Task: estimate the r2SCAN result for LaLuO3 (P-6m2).
Answer: energy of formation -3.5 eV/atom

Task: estimate the PBEsol+D3(BJ)+U result for MgZnO2 (Cmmm) ((001) biaxial strain, ε = +1%).
Answer: energy relative to the unstrained cell 0.759 meV/atom and mean in-plane stress, positive in tension 1.322 GPa

Task: estimate the r2SCAN result for B2 RuHf (Pm-3m).
Answer: density of states within about 0.4 eV of the Fermi level 0.222 states/eV per atom, shear modulus (Hill average) 109.5 GPa, Young's modulus (Hill average) 280.1 GPa, elastic constant C11 415.9 GPa, elastic constant C12 109.1 GPa and elastic constant C44 87.14 GPa

Task: estimate the PBEsol result for BaSrCd4N4 (C2/m) (remark: doubtful: it relaxed to a cell whose proportions differ from the given one's by over 8%).
Answer: shear modulus (Hill average) 51.62 GPa, Young's modulus (Hill average) 131.3 GPa, highest zone-centre vibration of the computed cell 451.5 cm⁻¹, energy of mixing from SrCd2N2 and BaCd2N2 in the P-3m1 structure 9.636 meV/atom, Poisson's ratio (Hill average) 0.272 and longitudinal speed of sound in a polycrystal 4.777 km/s